Computed values

ErIrGe₂ (Immm, no. 71)
functional: r²SCAN
resistivity × MFP, worst axis: 47.4 ×10⁻¹⁶ Ω m²